DFT results

compound  system  functional  remark  log10[k(250 °C)/s⁻¹] for the adsorbed precursor state reacting
amorphous SiO2 with 4.1 OH per nm²  reaction [C4H12NSi]* + Ru(acac)2(CO)2 → [C4H12NSi]Ru(acac)2(CO)* + CO (Ru(acac)2(CO)2 = bis(acetylacetonato)dicarbonylruthenium) at a full inhibitor layer of bis(dimethylamino)dimethylsilane (bound by SiMe2(NMe2)2 + H* → SiC4H12N* + C2H7N; 2.1 per nm²), less one molecule per cell,, 1.45 nm² cell, gas at 10 Pa  transition-state theory on ωB97M-V//r²SCAN+rVV10  not checked against measurements; one patch of a glass that a learned potential made; the reference layer relaxed to a lower form; the slab has a lower form; with estimated vibrations  -8.8